Within r²SCAN, ordered MgW<sub>0.5</sub>Mo<sub>0.5</sub>O<sub>3</sub> (space group R3) is found to have a N(E) within ~0.4 eV of E<sub>F</sub> of 0.265 states/eV per atom, a degree of spin polarisation around E<sub>F</sub> of -94.22 % and a maximum local spin moment of 1.719 μB. Ge on the Al site (next to 3 Cu and 3 Pt) in Pt<sub>2</sub>NiCuAl<sub>6</sub> (space group P3m1) (1-in-24 replacement) was studied in r²SCAN, where its N(E) within ~0.4 eV of E<sub>F</sub> equals 0.199 states/eV per atom. Within PBEsol, Sc<sub>5</sub>CoAg<sub>4</sub> (space group P4/mmm) is found to have a mean atomic volume of 18.4 Å3/atom. Within HSE06, Rb<sub>2</sub>CaZn<sub>2</sub>Se<sub>2</sub>S<sub>2</sub> (space group Cm) is found to have a bulk modulus B of 27 GPa. K<sub>6</sub>Na<sub>6</sub>BiSb<sub>3</sub> (space group Cm) was studied in PBEsol, where its energy of mixing ΔE<sub>mix</sub> (reference states: K<sub>3</sub>Na<sub>3</sub>Bi<sub>2</sub> and K<sub>3</sub>Na<sub>3</sub>Sb<sub>2</sub>, both in space group P3m1) equals -0.191 meV atom⁻¹. Within TASK, Li on the Na site in NaBe<sub>4</sub>As<sub>3</sub> (space group P4/mmm) (1-in-8 replacement) is found to have a theoretical largest E<sub>g</sub> near the Fermi energy of 1.159 eV and a theoretical energy of the lowest unoccupied state relative to the highest occupied state of 1.159 eV. Within PBEsol, Ag<sub>7</sub>Cu<sub>3</sub> (space group P4/mmm) (remark: without LO-TO splitting) is found to have a highest Γ-point phonon frequency of 227 cm^-1. the FeCoSn<sub>4</sub>(100) surface (space group I422) (9.5-Å-thick slab) was studied in PET-OMat-S (machine-learned potential), where its surface energy σ equals 0.71 J m⁻².